Computed values

Crystal & Space group & Theory & Result \\
\hline
ScZr4Ti3Fe16 & P3m1 & r²SCAN & volume 14.3 Å³/atom \\
Fe2CoNi2Pt & P4/mmm & r²SCAN & shear modulus 94 GPa; Young's modulus 244 GPa \\